DFT results

PBE0-D3(BJ) run on the gas-phase reaction MoF5(NiPr2) → MoF5 + NiPr2 finished: Mo-N internuclear distance to the outgoing ligand in the undissociated reactant = 1.909 Å, total Wiberg-Mayer bond order to the dissociating ligand = 1.17, relaxed force constant of the bond that breaks = 353 N/m, Bader fragment charge of the leaving ligand before dissociation = -0.05 e, vertical electronic dissociation energy (unrelaxed fragments) = 328 kJ/mol